Simulation summary

r2SCAN+SOC gives the (110) surface plane of tetragonal IrMgZn (space group I4mm) (d_slab = 13.3 Å) (remark: doubtful: it includes the strain energy of another functional's geometry) a surface energy σ of 1.57 J m⁻².
PET-OMat-S+D3(BJ) (machine-learned potential) predicts that the (11-20) surface of AlBNP (space group P3m1) (6.3 Å film) has a surface energy σ of 1.66 J m⁻².
hybrid DFT (HSE06) predicts that the (11-20) surface plane of hexagonal Ni3Ru5 (space group P-6m2) (d_slab = 6.6 Å) (remark: doubtful: it includes the strain energy of another functional's geometry) has a surface energy σ of 3.08 J m⁻².
DFT (r2SCAN) gives the (101) surface of FeSi2 (space group P4/mmm) (4.8 Å film) a surface energy σ of 1.52 J m⁻².
SevenNet-l3i5 (machine-learned potential) gives the (0001) surface plane of trigonal In2Te (space group P-3m1) (d_slab = 11.0 Å) a surface energy σ of 0.13 J m⁻².
HSE12s predicts that the (100) surface plane of tetragonal Fe2Na2OSe2 (space group I4/mmm) (d_slab = 8.0 Å) (remark: doubtful: it includes the strain energy of another functional's geometry) has a surface energy σ of 0.72 J m⁻².
r2SCAN+D3(BJ) predicts that the (010) surface plane of monoclinic ordered NaCl0.8Br0.2 (space group C2/m) (d_slab = 8.0 Å) (remark: doubtful: it includes the strain energy of another functional's geometry) has a surface energy σ of 0.46 J m⁻².
DFT (r2SCAN) predicts that the (111) surface plane of L12 Pd3Pu (space group Pm-3m) (d_slab = 4.7 Å) has a surface energy σ of 1.58 J m⁻².
r2SCAN+D3(BJ) predicts that the (111) surface plane of AuCu3-type Sn3Yb (d_slab = 10.7 Å) (remark: doubtful: it includes the strain energy of another functional's geometry) has a surface energy σ of 0.69 J m⁻².
DFT (PBEsol) gives the (101) surface of Ti3MoCo2 (space group P4/mmm) (11.4 Å film) a surface energy σ of 2.77 J m⁻².
MACE-MPA-0 (machine-learned potential) predicts that the (110) surface plane of monoclinic C3O2Ti6 (space group C2/m) (d_slab = 4.3 Å) has a surface energy σ of 2.62 J m⁻².
PET-OMat-S (machine-learned potential) gives the (010) surface plane of orthorhombic GaIrLaY (space group Amm2) (d_slab = 6.2 Å) a surface energy σ of 0.85 J m⁻².
vdW-DF-C09 gives the (100) surface of CdZnS2 (space group Pmn21) (3.9 Å film) (remark: doubtful: it includes the strain energy of another functional's geometry) a surface energy σ of 0.55 J m⁻².
DFT (r2SCAN) gives the (010) surface plane of monoclinic KNaO2Zn (space group C2/c) (d_slab = 9.6 Å) a surface energy σ of 0.75 J m⁻².
r2SCAN+rVV10 predicts that the (110) surface plane of orthorhombic BaCuMnSe3 (space group Cmcm) (d_slab = 3.8 Å) (remark: doubtful: it includes the strain energy of another functional's geometry) has a surface energy σ of 0.53 J m⁻².
hybrid DFT (HSE06) predicts that the (110) surface plane of tetragonal CuPt5W4 (space group P4/mmm) (d_slab = 7.7 Å) (remark: doubtful: it includes the strain energy of another functional's geometry) has a surface energy σ of 2.73 J m⁻².